DFT results

Reacted SiF2 (split into FSi (on Ni and Si) and F (on Si)) on pristine (010) facet of Pnma NiSi (smallest lattice constant b) (adsorbate coverage of 0.89 per nm²) was studied in r²SCAN on r²SCAN+rVV10 geometries (remark: the thin slab distorts; the surface is metastable, as it has a lower form; other products may be lower), where its surface work function in the presence of the adsorbate equals 5.26 eV.

rutile TiO2 with 2 La for Ti and 1 O vacancy in 8 formula units (lowest arrangement found, stress-free, space group P1, the ideal rutile cell's axes a ≤ b, single domain at 0 K and fixed strain) was studied in DFT-PBEsol (remark: the same calculation in r2SCAN+rVV10 missed its lab check; the rutile cell is probably only metastable; the rutile cell is partly reconstructed; undoped rutile TiO2 comes out much too soft), where its large-signal permittivity along c over ±1 MV/cm equals 33.5, its induced polarization P_ind at E = 1 MV/cm (along c, stiffer polarity) equals 2.80 μC/cm2, its energy storage density at 1 MV/cm in the stiffer direction along the c axis equals 1.38 J/cm³, its field-induced polarization at 1 MV/cm along c (softer field polarity) equals 2.96 μC/cm2 and its dielectric energy storage density at 1 MV/cm along the more polarizable of the +c and −c directions equals 1.49 J/cm³.

fluorite-type AuGa2 (no grain boundaries, completely diffuse surface scattering, orientation average) was studied in RPBE + a Boltzmann size-effect model (remark: not checked against measurements; its bulk resistivity comes from a calculation that missed its lab check), where its resistivity of a 5 nm wide square wire at 295 K equals 32.6 μΩ-cm, its resistivity of a 10 nm wide square wire at 295 K equals 22.0 μΩ-cm, its resistivity of a 20 nm wide square wire at 295 K equals 16.6 μΩ-cm and its resistivity of a 50 nm wide square wire at 295 K equals 13.6 μΩ-cm.

Within PBEsol on r²SCAN geometries, substitutional Se solute on the Cu site at a coherent (111) twin boundary in copper (Fm-3m) (remark: not checked against measurements) is found to have an E_seg at the site nearest the fault plane, negative for binding of -0.077 eV.

the reaction Zr(N(CH3)2)2* → Zr(CH3NCH2)(N(CH3)2)* + H* on Si-terminated ZrSi2(021) (axes c < a < b) was studied in rev-vdW-DF2 (remark: the barrier may be too low, as DFT didn't follow the whole path), where its TS C···H distance (bond cleavage) equals 1.67 Å, its magnitude of the TS imaginary frequency with the slab atoms held fixed equals 713 cm^-1, its total net Bader charge of the adsorbed species in the TS geometry equals -0.03 e and its zero-point energy correction to the forward activation energy equals -0.14 eV.

Within DFT-HSE06, V_O near the a-Al2O3/bixbyite-In2O3(001) interface (distance to interface 1 = 5.2 Å, in a-Al2O3, Al coordination number 3) (remark: one site in one model) is found to have a net spin magnetic moment in charge state 0 of 0.00 Bohr magnetons and a shortest distance between Al atoms on opposite sides of the vacancy, charge state 0 of 2.73 Å.

the gas-phase dissociative electron attachment e⁻ + B(vinyl) → B + C2H3⁻ was studied in B2GP-PLYP-D3(BJ)//ωB97X-D3(BJ) (remark: not checked against measurements), where its 0 K thermochemical threshold energy equals 3.61 eV.

Within DFT-PBEsol, randomly placed Cl atoms on C sites in TiC (Fm-3m) (5.8 per 100 lattice sites, or 12% of the C sites) is found to have a theoretical density of 4.94 g/cm³ and a (V − V_perfect)/V_perfect at equal number of lattice sites (uncertainty ≥ 0.5 pp) of 6.0 %.

vacancy-compensated Be-doped Hf0.5Zr0.5O2 (monoclinic, P21/c) with 3.12% Be on cation sites and 1.56% vacancies on O sites (polar-phase (001) in-plane lattice, ε∥ = 0%, this phase in its lowest-energy epitaxial orientation, single quasirandom Zr16Hf15BeO63 supercell) was studied in r²SCAN+rVV10 (remark: not checked against measurements), where its shortest pseudocubic lattice parameter equals 5.038 Å, its pseudocubic lattice parameter bpc, with apc ≤ bpc ≤ cpc equals 5.244 Å and its long-axis lattice parameter of the pseudocubic cell equals 5.266 Å.

Within PBE0-D3(BJ)//ωB97X-D3(BJ), the ionizing collision of an electron with a free HfOBr2 molecule producing HfBr2 + O⁺ + 2e (remark: not checked against measurements) is found to have a 0 K thermochemical threshold energy of 21.06 eV.

Within ωB97M-V//r²SCAN+rVV10, the reaction H* + H* → H2(g) (recombinative desorption) at neighbouring atoms of two dimers in one row (Si-H and Si-H) on H-covered Si(001)-2×1, with one Sb atom as the first atom's partner in its dimer (no H on Sb, 2.36 nm² cell) (remark: not checked against measurements) is found to have an energy change of reaction, final state = separated products of 2.73 eV, a pre-desorption reaction energy (to adsorbed products) of 2.68 eV and an E_des (product) of 0.06 eV.

Within r²SCAN+rVV10, a free-standing (101) film of 12 cation layers cut from polar orthorhombic (Pca21) ZrO2 (polar axis c, with 1 × (F⁻ added on the positive face and O replaced by F on the negative face) per 37 Å² cell) (remark: not checked against measurements) is found to have an interplanar spacing of cation planes 1 and 2, indexed from the surface the polarization points toward of 1.676 Å, an interplanar spacing of cation planes 2 and 3, indexed from the surface the polarization points toward of 1.837 Å, an interplanar spacing of cation planes 3 and 4, indexed from the surface the polarization points toward of 1.836 Å, an interplanar spacing of cation planes 4 and 5, indexed from the surface the polarization points toward of 1.825 Å, an interplanar spacing of cation planes 5 and 6, indexed from the surface the polarization points toward of 1.822 Å and an interplanar spacing of cation planes 6 and 7, indexed from the surface the polarization points toward of 1.831 Å.